* corundum (Al2O3), (Y_Al–Mg_Al) defect complex, charge +2, spin 3/2, about C1 symmetry, nucleus: Al with 6 O at 1.83 to 2.00 Å, 1.89 Å from the atom with the most spin: DD-PBE0 on HSE06 geometries (remark: the isotropic part lacks core polarization) isotropic ²⁷Al hyperfine coupling a -8.98 MHz, axial ²⁷Al hyperfine coupling b (A∥ = a + 2b) 0.39 MHz
* AlN, (H_i–Zn_Al) defect complex, charge +1, spin 1/2, about Cs symmetry, nucleus: Al with 4 N at 1.87 to 1.90 Å, 1.9 Å from the atom with the most spin, mean of 2 alike: DD-PBE0 on HSE06 geometries (remark: the isotropic part lacks core polarization) isotropic ²⁷Al hyperfine coupling a -22.8 MHz, axial ²⁷Al hyperfine coupling b (A∥ = a + 2b) 0.84 MHz